Computed values

Task: estimate the PBEsol + dilute-defect thermodynamics result for Rh₂Si (Pnma, orthorhombic) (Si-rich by 0.2 at.%) (remark: the same calculation in r2SCAN missed its lab check on diffusion in compounds; a lower path may exist).
Answer: apparent a-axis diffusion activation energy at 300 °C, Rh antisite–vacancy complex mechanism, formation plus migration 10.24 eV and effective diffusion activation energy parallel to a at 300 °C, divacancy mechanism, including formation and migration terms 5.29 eV